Sn$_5$GeSe$_6$ (010) (space group No. 12), 12.5 Å thick film; BEEF-vdW; calculated electronic band gap: 0.78 eV